Computed values

| compound | system | method | remark | result |
|---|---|---|---|---|
| CCCC* + C2* formation from open-chain C6* on Mo$_3$Si(110) with Si termination | chain-C6: a chain of bare carbon atoms | harmonic transition-state theory on r²SCAN+rVV10//rev-vdW-DF2 | the same calculation in rev-vdW-DF2 missed its lab check on barriers | log10 of the forward rate constant in s⁻¹ (200 °C) 1.4; log10 of the forward rate constant in s⁻¹ (300 °C) 3.5; log10 of the forward rate constant in s⁻¹ (400 °C) 5.1; log10 of the backward rate constant in s⁻¹ (300 °C, per site at unit coverages) 2.9 |
| polar orthorhombic ZrO$_2$ (space group Pca2₁) | (111) film, ε$_{biax}$ = +2%, homogeneous ferroelectric switching, layer-swapping path (polar to spacer, spacer to polar) | DFT (r2SCAN) | not checked against measurements; another path to the same state is lower | switching barrier 54.2 meV per formula unit |
| monoclinic (P21/c) HfO2 with Tb on 12.5% of the cation sites and compensating vacancies on 3.12% of the O sites | stress-free, one quasi-random Hf28Tb4O62 cell | r²SCAN+rVV10 | - | effective coordination number of Tb 6.6; mean bond length of Tb 2.295 Å; effective coordination number of Hf 6.5; mean bond length of Hf 2.121 Å; effective coordination number of O 3.4; mean bond length of O 2.134 Å |
| a-InGaZnO$_4$ (6.9 OH/nm²) | C atom (bonded to 3 H and Al; one of 2 alike) of intact adsorbed AlMe2(OiPr), surface concentration Γ = 0.86 nm⁻² | PBEsol ΔSCF on r²SCAN+rVV10 geometries | not checked against measurements; one small patch, and a learned potential made the glass; the surface is metastable, as it has a lower form; a bond of the surface opens | core-level C 1s binding-energy shift (relative to C bonded to 3 H and Al in gaseous AlMe2(OiPr)) -1.50 eV |